compound & case & method & remark & result \\
\hline
wurtzite AlN carrying Hf on the cation sublattice at 4.17% site occupancy and C on the anion sublattice at 4.17% site occupancy & fully relaxed Al$_{46}$Hf$_2$C$_2$N$_{46}$ supercell, one special quasi-random structure & r²SCAN+rVV10 & - & Al effective coordination number 4.0; average bond length of Al 1.897 Å; Hf effective coordination number 4.1; average bond length of Hf 2.070 Å; N effective coordination number 4.0; average bond length of N 1.899 Å \\
rock salt Al0.75Sc0.25N with Zr on 12.5% of the cation sites and compensating vacancies on 4.17% of the cation sites & stress-free, one quasi-random Al28Sc12Zr6N48 cell & r²SCAN+rVV10 & - & Al effective coordination number 5.7; average bond length of Al 2.067 Å; Sc effective coordination number 5.8; average bond length of Sc 2.178 Å; Zr effective coordination number 5.8; average bond length of Zr 2.168 Å \\
tetragonal (P42/nmc) Hf0.5Zr0.5O2 with Al on 6.25% of the cation sites and compensating vacancies on 1.56% of the O sites & clamped to the polar phase's (001) plane at 0% biaxial strain, in its own lowest orientation, one quasi-random Hf15Zr15Al2O63 cell & r²SCAN+rVV10 & the tetragonal cell is distorted, and is tetragonal only on average; the atoms moved further after the cell was relaxed, which leaves some stress & Al effective coordination number 4.0; average bond length of Al 1.804 Å; Hf effective coordination number 6.1; average bond length of Hf 2.106 Å; Zr effective coordination number 6.7; average bond length of Zr 2.151 Å \\
wurtzite AlN with 25% Sc on the cation sublattice & (0001) film, equibiaxial strain 0%, one SQS realization, cell contents Al$_{36}$Sc$_{12}$N$_{48}$ & r²SCAN+rVV10 & - & Al effective coordination number 4.0; average bond length of Al 1.902 Å; Sc effective coordination number 4.0; average bond length of Sc 2.072 Å; N effective coordination number 3.8; average bond length of N 1.930 Å \\
wurtzite AlN with 16.7% B on the cation sublattice & (0001) film, equibiaxial strain -1%, one SQS realization, cell contents Al$_{40}$B$_8$N$_{48}$ & r²SCAN+rVV10 & - & Al effective coordination number 4.0; average bond length of Al 1.867 Å; B effective coordination number 3.9; average bond length of B 1.639 Å; N effective coordination number 3.7; average bond length of N 1.804 Å \\
Zr-substituted wurtzite Al$_{0.75}$Sc$_{0.25}$N (cation-site fraction 6.25%) with compensating cation vacancies (cation-site fraction 2.08%) & (0001) film, equibiaxial strain -3%, one SQS realization, cell contents Al$_{32}$Sc$_{12}$Zr$_3$N$_{48}$ & r²SCAN+rVV10 & - & Al effective coordination number 4.0; average bond length of Al 1.881 Å; Sc effective coordination number 3.9; average bond length of Sc 2.056 Å; Zr effective coordination number 4.4; average bond length of Zr 2.084 Å \\
wurtzite Al0.67Sc0.33N with B on 8.33% of the cation sites & stress-free, one quasi-random Al28Sc16B4N48 cell & r²SCAN+rVV10 & - & Al effective coordination number 4.0; average bond length of Al 1.901 Å; Sc effective coordination number 4.1; average bond length of Sc 2.088 Å; B effective coordination number 2.9; average bond length of B 1.508 Å \\
ZB AlN containing 6.25% zinc and 2.08% tungsten (cation basis) & fully relaxed Al$_{44}$Zn$_3$WN$_{48}$ supercell, one special quasi-random structure & r²SCAN+rVV10 & - & Al effective coordination number 4.0; average bond length of Al 1.890 Å; Zn effective coordination number 3.8; average bond length of Zn 2.012 Å; W effective coordination number 4.0; average bond length of W 1.865 Å \\
wurtzite AlN with 8.33% Lu on the cation sublattice & (0001) film, equibiaxial strain +3%, one SQS realization, cell contents Al$_{44}$Lu$_4$N$_{48}$ & r²SCAN+rVV10 & - & Al effective coordination number 4.0; average bond length of Al 1.923 Å; Lu effective coordination number 4.2; average bond length of Lu 2.177 Å; N effective coordination number 3.9; average bond length of N 1.932 Å \\
wurtzite-type AlN with magnesium substituted on 16.7% and hafnium on 16.7% of the cation sites & (0001) film, equibiaxial strain +1%, one SQS realization, cell contents Al$_{32}$Mg$_8$Hf$_8$N$_{48}$ & r²SCAN+rVV10 & - & Al effective coordination number 3.9; average bond length of Al 1.909 Å; Mg effective coordination number 3.9; average bond length of Mg 2.070 Å; Hf effective coordination number 4.0; average bond length of Hf 2.050 Å \\
wurtzite AlN with Ca on 8.33% of the cation sites and Hf on 8.33% of the cation sites & (0001) film at -2% biaxial strain, one quasi-random Al40Ca4Hf4N48 cell & r²SCAN+rVV10 & - & Al effective coordination number 3.9; average bond length of Al 1.884 Å; Ca effective coordination number 4.0; average bond length of Ca 2.229 Å; Hf effective coordination number 4.1; average bond length of Hf 2.036 Å \\
wurtzite AlN with Sr on 8.33% of the cation sites and Sn on 8.33% of the cation sites & stress-free, one quasi-random Al40Sr4Sn4N48 cell & r²SCAN+rVV10 & - & Al effective coordination number 3.9; average bond length of Al 1.905 Å; Sr effective coordination number 4.1; average bond length of Sr 2.361 Å; Sn effective coordination number 4.1; average bond length of Sn 2.067 Å \\
HfO$_2$ in the tetragonal P42/nmc structure with Al replacing 6.25% of the cations, charge-balanced by vacancies on 1.56% of the O sites & epitaxially strained to the (111) plane of the polar phase at +3% biaxial strain, in its own lowest-energy orientation, single Hf$_{30}$Al$_2$O$_{63}$ SQS & r²SCAN+rVV10 & the tetragonal cell is distorted, and is tetragonal only on average & Al effective coordination number 4.6; average bond length of Al 1.858 Å; Hf effective coordination number 6.3; average bond length of Hf 2.121 Å; O effective coordination number 3.1; average bond length of O 2.101 Å \\
wurtzite AlN with 41.7% Cr on the cation sublattice & fully relaxed Al$_{28}$Cr$_{20}$N$_{48}$ supercell, one special quasi-random structure & r²SCAN+rVV10 & an electronic state is unsure & Al effective coordination number 4.0; average bond length of Al 1.887 Å; Cr effective coordination number 4.0; average bond length of Cr 1.957 Å; N effective coordination number 3.9; average bond length of N 1.912 Å \\
Hf$_{0.5}$Zr$_{0.5}$O$_2$ in the tetragonal P42/nmc structure with Al replacing 12.5% of the cations, charge-balanced by vacancies on 3.12% of the O sites & epitaxially strained to the (001) plane of the polar phase at 0% biaxial strain, in its own lowest-energy orientation, single Hf$_{14}$Zr$_{14}$Al$_4$O$_{62}$ SQS & r²SCAN+rVV10 & the tetragonal cell is distorted, and is tetragonal only on average & Al effective coordination number 4.3; average bond length of Al 1.824 Å; Hf effective coordination number 6.4; average bond length of Hf 2.123 Å; Zr effective coordination number 6.7; average bond length of Zr 2.150 Å \\
wurtzite AlN with 33.3% La on the cation sublattice & (0001) film, equibiaxial strain +3%, one SQS realization, cell contents Al$_{32}$La$_{16}$N$_{48}$ & r²SCAN+rVV10 & - & Al effective coordination number 3.8; average bond length of Al 1.945 Å; La effective coordination number 4.1; average bond length of La 2.398 Å; N effective coordination number 3.0; average bond length of N 1.973 Å \\